First-principles data

| formula | space group | case | theory | remark | defect-induced change in the 4f binding energy of one hafnium atom 2.8 Å from the center of the defect (initial-state model, relative to the perfect crystal) [eV] | defect-induced change in the 4f binding energy of one hafnium atom 2.9 Å from the center of the defect (initial-state model, relative to the perfect crystal) [eV] | defect-induced change in the 4f binding energy of one hafnium atom 3.4 Å from the center of the defect (initial-state model, relative to the perfect crystal) [eV] | defect-induced change in the 4f binding energy of one hafnium atom 4.1 Å from the center of the defect (initial-state model, relative to the perfect crystal) [eV] | defect-induced change in the 4f binding energy of one hafnium atom 5.4 Å from the center of the defect (initial-state model, relative to the perfect crystal) [eV] |
|---|---|---|---|---|---|---|---|---|---|
| HfO₄Si | I4₁/amd | silicon-site phosphorus next to the oxygen vacancy (P(Si)–V(O)), net charge -1 e | DFT (r2SCAN) | such values missed their lab check, which had only other elements; the frozen core may make Hf's shifts 10 to 20% too large | -0.72 | -0.06 | -0.31 | -0.86 | -0.53 |